NiAu₂In (space group P4/mmm, no. 123) was studied in vdW-DF3-opt2, where its electronic density of states near the Fermi level (within about 0.4 eV) equals 0.472 states/eV per atom.
An isolated sheet of SbInSeTe₂ (space group R3m, no. 160) (thickness 1 layer) was studied in LDA, where its calculated E_gap equals 0.43 eV.